Computed values

## solid In(Me)3, molecular crystal, space group R3
rev-vdW-DF2 results
mean In-C bond length: 2.199 Å
shortest intermolecular C-H contact: 2.78 Å
shortest intermolecular H-H contact: 2.48 Å
shortest intermolecular C-C contact: 3.71 Å
shortest intermolecular In-C contact: 2.96 Å